DFT results

At the rev-vdW-DF2//r²SCAN+rVV10 level, the removal of one surface atom as H2O(g) on fluorinated rutile-phase TiO<sub>2</sub>(110) in a rearranged configuration with bridging and terminal fluorine, at an adsorbed HF loading of 5.2/nm² (1.15 nm² cell) (remark: not checked against measurements; a rebuilt layer, which a real surface needn't reach; an upper bound; sensitive to the slab's thickness) shows a removal energy (at the easiest site found, with any ligands taken from the surface) of 1.12 eV.
According to RPBE//r²SCAN+rVV10, the removal of one surface atom as Pd(g) on clean (111) surface of palladium (0.79 nm² cell) (remark: not checked against measurements; an upper bound; its electronic state is in doubt; r2SCAN+rVV10's magnetism here may be an artefact) has a removal energy (at the easiest site found, with any ligands taken from the surface) of 3.90 eV.